Compound	Space group	Method	Colour CIELAB (L*)	Colour CIELAB (a*)	Colour CIELAB (b*)	Colour CIELAB (C*)
BaMg2Ir	Cmcm	r²SCAN	77	3	0.00	3
YPt4Ga2Al	R-3m	r²SCAN	84	-4	10	11
SrY₂Pt₉ intermetallic	R3̄m	r²SCAN	82	0.00	5	5
ScCuGa₅ intermetallic	P4/mmm	r²SCAN	85	-1	-1	1
SrCaLa2Se4	P2/m	r2SCAN+rVV10	42	9	5	10
scandium aluminum tin nitride (Sc₄AlSnN)	Cmcm	r²SCAN	73	0.00	1	1
LaMg₇Al₅ intermetallic	Imm2	r²SCAN	90	0.00	1	1
ScTiCu₄ZnGa	P4/mmm	r²SCAN	69	4	2	5
Ti₂Pt₉Cu intermetallic	P4/mmm	r²SCAN	84	-1	-1	1
tin ditelluride	P2₁/m	r2SCAN+rVV10	78	2	1	2
yttrium nickel gold silicide (YNiAuSi₂)	I4̄m2	r²SCAN	71	3	-3	4
Sc₂RhAu₆ intermetallic	C2/m	r²SCAN	79	-3	5	5
CaMg5Au2	Immm	r²SCAN	90	0.00	3	3
lanthanum nickel ruthenium phosphide (La₃Ni₂Ru₂P₄)	P3̄m1	r²SCAN	71	-1	-1	1
Fe₂Rh₄InAl intermetallic	P4/mmm	r²SCAN	80	-1	-2	2
HfTiNbAu intermetallic	P4mm	r²SCAN	79	2	5	5
La₃RhAu intermetallic	Cmcm	r²SCAN	77	4	12	13
Rh₂Cm₂O₇	Fd3̄m	r²SCAN	53	-2	-15	15
strontium sulfide (Sr₄S₃)	R3̄m	r2SCAN+rVV10	43	-15	9	17
calcium platinum silicide (Ca₂Pt₂Si)	C2/c	r²SCAN	76	1	3	3
MgHfZr intermetallic	I4mm	r²SCAN	80	1	2	2
BaZnAl₃ intermetallic	I4mm	r²SCAN	80	1	-2	2
Mg₂CuZn₂ intermetallic	Pmmn	r²SCAN	89	0.00	-2	2
ZrCo₄Zn₈ intermetallic	I4/mmm	r²SCAN	77	3	1	4